Q: What does DFT-HSE06 give for Ni on Si's site in 3C-SiC (F-43m) (3C polytype, charge +1, spin 1/2, about C3v symmetry, nucleus: C with 3 Si at 1.88 Å and 1 Ni at 1.93 Å, 1.93 Å from the atom with the most spin)?
A: The principal ¹³C hyperfine value (smallest in size) is 38.2 MHz, the principal ¹³C hyperfine value (middle in size) is 38.2 MHz, the principal ¹³C hyperfine value (largest in size) is 122 MHz and the core-polarization part of the isotropic ¹³C hyperfine coupling is -30.2 MHz.

Q: What does DFT-HSE06 give for substitutional Be in C (Fd3̄m) (charge 0, spin 1, about Cs symmetry, nucleus: C with 3 C at 1.50 to 1.52 Å and 1 Be at 1.61 Å, 2.74 Å from the atom with the most spin)?
A: The principal ¹³C hyperfine value (smallest in size) is 1.18 MHz, the principal ¹³C hyperfine value (middle in size) is 1.98 MHz, the principal ¹³C hyperfine value (largest in size) is 14.5 MHz and the core-polarization part of the isotropic ¹³C hyperfine coupling is -4.87 MHz.